Computed values

Task: estimate the WC result for a two-dimensional (2D) nanosheet of NiPO3 (at the lattice parameters of TiPO3).
Answer: electron affinity 6.39 eV

Task: estimate the PET-OMat-S (machine-learned potential) result for TaNb2P3 (space group Cm, monoclinic) (ordered, space group Cm, 50% unlike pairs).
Answer: volume 16.1 Å³ per atom

Task: estimate the PBE result for C2Si3 (space group R3m, rhombohedral).
Answer: volume 11.8 Å³ per atom

Task: estimate the PBEsol result for Sc2InAl2N5 (space group R-3m, rhombohedral) (uniaxially strained by -1% along [0001]).
Answer: volume 10.3 Å³ per atom

Task: estimate the PET-MAD-S 1.6 (machine-learned potential) result for SnGeBi2Te5 (space group Cm, monoclinic) (uniaxially strained by +1.2% along [100]).
Answer: volume 34.5 Å³ per atom

Task: estimate the PET-OMat-S (machine-learned potential) result for Si6CSn5 (space group Cm, monoclinic) (uniaxially strained by +1.2% along [100]).
Answer: volume 22.3 Å³ per atom

Task: estimate the rev-vdW-DF2 result for CaInNH2 (space group P-6m2, hexagonal) (at a pressure of 2 GPa).
Answer: volume 18.0 Å³ per atom

In experiments on CaHI (PbFCl type, P4/nmm), the density is 3.76 g/cm³.
Q: What does PBE give for calcium hydride iodide (space group P63/mmc, hexagonal)?
A: The lattice constant a is 4.050 Å, the unit-cell edge length c is 9.572 Å, the theoretical density is 4.102 g cm⁻³ and the mean NN distance is 2.674 Å.